Computed values

crystal & space group & case & method & remark & result \\
\hline
amorphous SiO$_{2}$ with a surface Si-CH$_{3}$ density of 4.1 nm⁻² & - & surface O atom (bonded to Si, and to Zr of the adsorbate; 0.5 Å below the adsorbate-free surface's top heavy atom) beside reacted ZrCl4 (split into Cl3Zr (on O) and Cl (on Si)), at a coverage of 0.69/nm² & r2SCAN+rVV10 & one small patch, and a learned potential made the glass; other products may be lower & oxygen–silicon bond length 1.64 Å; oxygen–zirconium bond distance to the adsorbate 1.91 Å \\
diamond cubic Si & Fd-3m & Al on Si's site next to interstitial O, charge -1, C1 but nearly Cs symmetry & HSE06 at r2SCAN's lattice & - & length of the O–Si bond at the defect center in a supercell of 64 lattice sites with single-k-point sampling 1.593 Å; length of the Al–O bond at the defect center in a supercell of 64 lattice sites with single-k-point sampling 1.700 Å \\